Calculated properties

RPBE gives Co2Ge (001) (Pnma) a work function of 4.44 eV. r2SCAN predicts that V3N2 (01-12) (R-3c) has a work function of 3.41 eV. r2SCAN predicts that B2 MgPd (221) has a work function of 3.96 eV. r2SCAN+rVV10 predicts that cubic perovskite BaNbO3 (210) (Pm-3m) has a work function of 2.18 eV. r2SCAN predicts that the (010) surface of Sn7VO16 (Immm) has a work function of 5.64 eV. r2SCAN predicts that Ta2Ir3B5 (010) (Imm2) has a work function of 4.90 eV. r2SCAN predicts that Zr8O3N (100) (C2/m) has a work function of 3.22 eV. r2SCAN+rVV10 predicts that the (10-12) surface of Ti4GeN3 (P63/mmc) has a work function of 3.39 eV. r2SCAN predicts that the (001) surface of YCuSb2 (P4/nmm) has a work function of 4.80 eV. r2SCAN predicts that the (11-21) surface of ThFeCo4 (P-6m2) has a work function of 3.82 eV. r2SCAN predicts that Ir3Al5 (111) (C2/c) has a work function of 4.25 eV. rev-vdW-DF2 predicts that A7 Sb (01-12) has a work function of 4.35 eV. As measured, Sb (R-3m) has a work function of 4.56 eV (approximate, photoelectric threshold). r2SCAN predicts that Y2Ni2Al (013) (Immm) (no spin) has a work function of 3.42 eV. r2SCAN gives the (114) surface of ThMn2Si2 (I4/mmm) a work function of 4.00 eV. r2SCAN gives ZrNbGe (001) (Pnma) a work function of 3.92 eV. r2SCAN gives Zr3C2N (103) (Immm) a work function of 3.07 eV. r2SCAN gives Zr8C2O (110) (C2/m) a work function of 3.33 eV. r2SCAN+rVV10 predicts that TiTe3 (101) (P21/m) has a work function of 4.65 eV. r2SCAN gives the (10-14) surface of MgNbN2 (P63/mmc) a work function of 3.49 eV. PBEsol gives HfTi2N4 (130) (Cmcm) a work function of 4.30 eV. r2SCAN+rVV10 gives LiSnTe2 (24-1) (C2/c) a work function of 4.78 eV. r2SCAN predicts that Nd2GaTe (10-14) (R-3m) has a work function of 3.55 eV. r2SCAN predicts that the (151) surface of YCu4Si2 (Cmmm) has a work function of 4.17 eV. r2SCAN predicts that Cu3Ga (102) (Pmmn) has a work function of 4.74 eV.